First-principles data

- Mo5 N8 V3 [P-6m2]: r2SCAN meta-GGA average DOS within approximately ±0.4 eV of the Fermi level 0.409 states/eV per atom
- Sc1 Ti3 [P63/mmc]: DFT (PBEsol) average DOS within approximately ±0.4 eV of the Fermi level 1.243 states/eV per atom
- Ag1 Cr2 H4 O10 Sc1 [P-1], neutral O-site vacancy (site 3 of 5), 36-atom supercell: HSE06 hybrid DFT (remark: doubtful: differences from other cells or methods may come from unequal k-meshes, smearings or other settings) largest local magnetic moment (spin contribution) 0.824 μB
- Hf3 N1 Si1(1 1 0) surface [Cmcm], 12.9-Å-thick slab: PET-MAD-S 1.6 (machine-learned potential) γ_surf 2.38 J/m2